DFT results

formula & symmetry & functional & birefringence Δn & refraction index \\
\hline
MgBeSn2P4 & I-4 & r2SCANh, of the electrons alone, at long wavelengths & 0.012 & 2.943 \\